Calculated properties

α-cristobalite SiO₂(101) surface with 4.9 single silanol groups/nm², reaction O-SiH2(NEt2)* + N2H4 → O-SiH2(NHNH2)* + HNEt2 (co-reactant's ligand exchange; following O-H* + SiH2(NEt2)2 → O-SiH2(NEt2)* + HNEt2; the grafted Si is bonded to one O of the surface), 1.63 nm² cell; transition-state theory on r2SCAN+rVV10 (remark: this method missed its lab check on barriers; a higher saddle may lie on the way; the products lie above the transition state); log10 reaction rate (s⁻¹ per free site, from the gas, 1 Torr, 100 °C): 1.6; log10 reaction rate (s⁻¹ per free site, from the gas, 1 Torr, 200 °C): 1.2; log10 reaction rate (s⁻¹ per free site, from the gas, 1 Torr, 300 °C): 0.9; log10 reaction rate (s⁻¹ per free site, from the gas, 1 Torr, 400 °C): 0.8; log10 of the rate constant (s⁻¹) for reaction from the adsorbed state at 100 °C: 2.3; log10 of the rate constant (s⁻¹) for reaction from the adsorbed state at 200 °C: 4.2